DFT results

We ran r²SCAN+rVV10 on YLaSr$_{2}$S$_{4}$ (P2/m) and found that its avg. Bader vol. (Sr) is 18.5 Å^3, its avg. Bader vol. (La) is 22.2 Å^3, its avg. Bader vol. (Y) is 16.0 Å^3 and its avg. Bader vol. (S) is 30.8 Å^3.

When LiGdTe2 (R-3m) is calculated with r²SCAN+rVV10, the avg. Bader vol. (Li) is 4.3 Å^3, the avg. Bader vol. (Gd) is 18.6 Å^3 and the avg. Bader vol. (Te) is 46.3 Å^3.

When RuScAs (P$\bar{6}$2m) is calculated with r2SCAN, the avg. Bader vol. (Sc) is 10.4 Å^3, the avg. Bader vol. (Ru) is 18.7 Å^3 and the avg. Bader vol. (As) is 19.4 Å^3.

When Co2S3 (R-3) is calculated with r2SCAN, the avg. Bader vol. (Co) is 9.2 Å^3 and the avg. Bader vol. (S) is 18.6 Å^3.

We ran r2SCAN on V3SiN (Cmcm) and found that its avg. Bader vol. (V) is 9.8 Å^3, its avg. Bader vol. (Si) is 17.2 Å^3 and its avg. Bader vol. (N) is 9.5 Å^3.

When LiCoAsO4 (Pnma) is calculated with r²SCAN+U, the avg. Bader vol. (Li) is 3.1 Å^3, the avg. Bader vol. (Co) is 9.6 Å^3, the avg. Bader vol. (As) is 7.6 Å^3 and the avg. Bader vol. (O) is 14.0 Å^3.

We ran r²SCAN+U on RbFeCl3·2H2O (Pcca) and found that its avg. Bader vol. (Rb) is 28.1 Å^3, its avg. Bader vol. (Fe) is 10.5 Å^3, its avg. Bader vol. (O) is 17.7 Å^3, its avg. Bader vol. (H) is 2.0 Å^3 and its avg. Bader vol. (Cl) is 30.6 Å^3.

We ran r²SCAN+rVV10 on CdI2-type RhTe$_{2}$ and found that its avg. Bader vol. (Rh) is 17.7 Å^3 and its avg. Bader vol. (Te) is 27.1 Å^3.

We ran r2SCAN on RhFe$_{5}$ (C2/m) and found that its avg. Bader vol. (Fe) is 11.5 Å^3 and its avg. Bader vol. (Rh) is 16.2 Å^3.

We ran r2SCAN on CuCo2Se4 (C2/m) and found that its avg. Bader vol. (Cu) is 11.4 Å^3, its avg. Bader vol. (Co) is 10.3 Å^3 and its avg. Bader vol. (Se) is 22.0 Å^3.

We ran r2SCAN on In$_{2}$AgBa$_{5}$ (I4/mcm) and found that its avg. Bader vol. (Ba) is 39.2 Å^3, its avg. Bader vol. (Ag) is 57.7 Å^3 and its avg. Bader vol. (In) is 52.0 Å^3.

We ran r2SCAN on Y2CoAgC (P4/mmm) and found that its avg. Bader vol. (Y) is 15.6 Å^3, its avg. Bader vol. (Co) is 17.6 Å^3, its avg. Bader vol. (Ag) is 28.9 Å^3 and its avg. Bader vol. (C) is 13.9 Å^3.

When Al$_{3}$Ag$_{7}$ (C2/m) is calculated with r2SCAN, the avg. Bader vol. (Ag) is 18.6 Å^3 and the avg. Bader vol. (Al) is 11.7 Å^3.

When CuNiCoGe (F$\bar{4}$3m) is calculated with r2SCAN, the avg. Bader vol. (Co) is 10.8 Å^3, the avg. Bader vol. (Ni) is 11.1 Å^3, the avg. Bader vol. (Cu) is 10.6 Å^3 and the avg. Bader vol. (Ge) is 13.2 Å^3.

We ran r2SCAN on In$_{3}$Nb$_{4}$Hf$_{2}$C$_{3}$ (C2/c) and found that its avg. Bader vol. (Hf) is 13.8 Å^3, its avg. Bader vol. (Nb) is 14.7 Å^3, its avg. Bader vol. (In) is 24.1 Å^3 and its avg. Bader vol. (C) is 12.2 Å^3.

When AlAuCuPd (F$\bar{4}$3m) is calculated with r2SCAN, the avg. Bader vol. (Pd) is 18.4 Å^3, the avg. Bader vol. (Cu) is 11.0 Å^3, the avg. Bader vol. (Au) is 21.5 Å^3 and the avg. Bader vol. (Al) is 6.3 Å^3.